Calculated properties

Within PBEsol ΔSCF on r²SCAN+rVV10 geometries, a C atom (in C2H6In; bonded to 3 H and In; one of 2 alike) of the adsorbed product of the step Si-H* + InMe3 → Si-InMe2* + CH4 on Si(100)-(2×1) with two H atoms per dimer, one at each end (surface coverage 0.85 nm⁻²) (remark: its lab check passed, but had no case like this; the product may have lower forms) is found to have a C 1s BE (vs. E_vac of the adsorbate-free surface, one-point calibration to experiment) of 288.50 eV.
Within DFT-HSE06, Ag_Sn in free-standing monolayer SnO (remark: such values missed their lab check) is found to have a trap level E_t − E_v (+/0) of 0.37 eV, a trap depth E_c − E_t (+/0) of 3.62 eV, a Fermi-level position of the +1/0 charge-state transition, with the vacuum level as zero of -5.73 eV, a trap level E_t − E_v (0/-) of 1.02 eV, a trap depth E_c − E_t (0/-) of 2.97 eV and a Fermi-level position of the 0/-1 charge-state transition, with the vacuum level as zero of -5.08 eV.
Within r²SCAN-D4//ωB97X-D3(BJ), the gas-phase dissociation TaCl2(OMe) → TaCl(OMe) + Cl (remark: not checked against measurements; a ground state's spin is unsure) is found to have a BDE(0 K) of 4.81 eV.
Within scalar-relativistic MP2, an isolated Ca⁰–I⁰ atom pair (lowest electronic state found, relative to the separated-atom limit) (remark: not checked against measurements) is found to have an interaction potential at an internuclear distance of 0.6 Å of 1048.9 eV, an interaction potential at an internuclear distance of 0.7 Å of 628.3 eV, an interaction potential at an internuclear distance of 0.8 Å of 403.4 eV, an interaction potential at an internuclear distance of 0.9 Å of 271.3 eV, an interaction potential at an internuclear distance of 1 Å of 187.5 eV and an interaction potential at an internuclear distance of 1.1 Å of 130.2 eV.
thermal ALD of Ir on Ir(111) from Ir(C2H4)2(acac), then H2O2 (doses: 10 Pa for 2 s then 100 Pa for 10 s, with 5 s purges, acac: acetylacetonate) was studied in a mean-field microkinetic model on optB88-vdW//rev-vdW-DF2 (worse than guessing on published processes) (remark: this model missed its lab check; the model has no sink for the precursor's carbon, so any that stays limits growth), where its T_min of the ALD window (scan range 50–400 °C) equals 250 °C.
Ti at the (11-23)[1-100] symmetric tilt grain boundary of hcp Ru (solute coverage of one atom per 0.83 nm²) was studied in DFT-r2SCAN (remark: only its sign was checked against measurements; the host has moments that may be an artifact), where its Δ(2γ_int) per solute atom in the Rice-Wang model, solute at its most stable site on either fracture surface (negative = embrittling) equals 0.08 eV and its change in work of separation per unit area (solute at its most stable site on either fracture surface) equals 0.02 J m⁻².
*AlBr2 → *AlBr + *Br on the Al/Sc-terminated Al3Sc(111) facet was studied in rev-vdW-DF2 (remark: this method puts whole depositions too far uphill), where its reaction energy for separately adsorbed reactants and products equals -0.15 eV.
the reaction N2H4* → NH2NH* + H* on Mo(110) precovered with 8.0 O per nm² (1.12 nm² cell) was studied in rev-vdW-DF2 (remark: this method missed its lab check on clean surfaces' barriers; the barrier may be too high, as the path starts above the reactants' lowest state; any barrier to entering the layer is left out), where its apparent activation energy relative to the gas-phase reactant equals -0.76 eV.
heazlewoodite-type trinickel diselenide (at the r2SCAN equilibrium geometry) was studied in DFT-r2SCAN, where its ρ₀λ product along a (constant mean free path approximation) equals 18.1 ×10⁻¹⁶ Ω m², its product of bulk resistivity and electron mean free path for current along c, with constant mean free path equals 18.4 ×10⁻¹⁶ Ω m² and its resistivity scaling figure of merit ρλ (constant-λ approximation, from orientation-averaged σ) equals 18.2 ×10⁻¹⁶ Ω m².
The reaction H(surface) + 1/2 F2(g) → F(surface) + 1/2 H2(g) on 2×1-reconstructed Si0.5Ge0.5(100) surface, one H per dimer atom, after 0.8 H per square nanometre are replaced by F (surface unit cell of 1.23 nm²) was studied in r²SCAN+rVV10 (remark: this method missed its lab check on metals; one random arrangement of the alloy), where its mean energy of reaction for building up this coverage from zero equals -3.84 eV.
the gas-phase dissociative ionization e⁻ + SnMe2(OMe)2 → SnMe2(OMe) + OCH3⁺ (rearranged) + 2 e⁻ was studied in PBE0-D3(BJ)//ωB97X-D3(BJ) (remark: not checked against measurements), where its E_th (thermochemical, 0 K) equals 10.61 eV.
A free-standing 3.99 nm thick (110) film of CoAl (space group Pm-3m) (20 atomic layers) was studied in DFT-PBEsol (remark: not checked against measurements), where its formation energy per atom relative to the parent bulk crystal at 0 K equals 0.084 eV per atom and its energy relative to bulk, normalised to the nominal surface area (T = 0 K) equals 2.40 J m⁻².
An O atom (bonded to 1 In, 1 Ga and 1 Zn; 2.96 Å from the defect) at interstitial H (charge -1; as H on metal; nearest metals Zn at 1.6 Å, Zn at 1.7 Å, In at 3.3 Å, Zn at 3.4 Å and Zn at 3.4 Å) in amorphous InGaZnO4 of low density (5.24 g/cm³) was studied in LAK on r²SCAN geometries (remark: such values missed their lab check; a learned potential made the glass; usually not the lowest form at this charge), where its ¹⁷O quadrupole coupling constant (C_Q) equals 4.47 MHz.
Within DFT-PBEsol, B2 PdBe (space group No. 221) (at the r2SCAN equilibrium geometry) (remark: the lattice has imaginary phonons at 295 K in one or more functionals) is found to have a Fermi velocity averaged over the Fermi surface of 8.24 ×10⁵ m/s.
Within B2GP-PLYP-D3(BJ)//ωB97X-D3(BJ), gaseous Hf(OH)2 (name: dihydroxohafnium) (remark: not checked against measurements) is found to have a vertical ionization energy of 6.93 eV, an AIE of 6.55 eV, an adiabatic electron affinity (AEA) of 0.15 eV and a vertical photodetachment energy of the anion of 0.32 eV.
Within scalar-relativistic PBE0, an isolated Fe⁰–Ag⁰ atom pair (energies in the center-of-mass system, collision at zero impact parameter, lowest state found) (remark: not checked against measurements) is found to have a closest-approach distance at 1000 eV of 0.605 Å and a closest-approach distance at 3000 eV of 0.4298 Å.
Within RPBE//r²SCAN+rVV10, the reaction S (adatom) + Si (top layer) → S (top layer) + Si (adatom) (an adatom's exchange into the top layer) on clean Si(001)-2×1 at an in-plane strain of −1.5% (surface cell area 2.29 nm²) (remark: not checked against measurements; a bare dimer is flat rather than buckled in some state) is found to have a barrier height of 1.48 eV, a reverse barrier of 0.71 eV and a maximum uphill energy along the reaction pathway, from any state to any later one of 1.71 eV.
layered hexagonal (held flat) AlN with In on 8.33% of the cation sites (clamped to the wurtzite phase's (0001) plane at +3% biaxial strain, one quasi-random Al44In4N48 cell) was studied in r²SCAN+rVV10, where its mean net Bader charge of Al equals 2.52 e, its mean net Bader charge of In equals 1.66 e and its mean net Bader charge of N equals -2.45 e.
HF on the bare niobium (110) surface (coverage 0.81 per nm², reacted: split into F (on Nb) and H (on Nb), 1 F-H bond opened) was studied in r²SCAN+rVV10 (remark: this method missed its lab check; other products may be lower), where its E_ads for reactive adsorption from the gas phase (negative if exothermic) equals -3.30 eV.
the gas-phase reaction Ru(EtCp)2 + H2O → Ru(EtCp)(OH) + EtCpH was studied in r²SCAN-D4//PBE0-D3(BJ) (remark: not checked against measurements), where its heat of reaction at 298 K (ΔH, negative if exothermic) equals 250.9 kJ/mol.
Within r²SCAN+rVV10, the Rh_2 cluster on α-cristobalite SiO2(101) (2.4 OSiMe3/nm², 2.4 OH/nm²) (most stable structure located, not reacted with the substrate) (remark: this method missed its lab check; an atom lies within the surface; may include a change of the surface itself; rests on an intact structure that is metastable against reacting with the surface; the flat form isn't level) is found to have an island binding energy per atom with respect to well-separated adatoms (> 0 if bound) of 0.44 eV and a dissociation energy for loss of one atom as an isolated adatom of 0.87 eV.
Within DD-RSH-CAM, a Na interstitial defect in hafnon (hafnium silicate) (remark: a lower state may be missing; the carriers may be the host's own; a further charge may be stable; this method missed its lab check) is found to have a sole stable charge state of 1 e.
gaseous Mo(OC6H5)Cl4 was studied in ωB97M-V//ωB97X-D3(BJ), where its ground-state spin multiplicity equals 2.
an isolated pair of neutral Ca and Kr atoms (lowest electronic state found, spin-unrestricted) was studied in scalar-relativistic r²SCAN, where its excess of α over β electrons at an interatomic distance of 1.2 Å equals 2, its excess of α over β electrons at an interatomic distance of 1.3 Å equals 0.00, its excess of α over β electrons at an interatomic distance of 1.4 Å equals 0.00, its excess of α over β electrons at an interatomic distance of 1.5 Å equals 0.00, its excess of α over β electrons at an interatomic distance of 1.6 Å equals 0.00 and its excess of α over β electrons at an interatomic distance of 1.8 Å equals 0.00.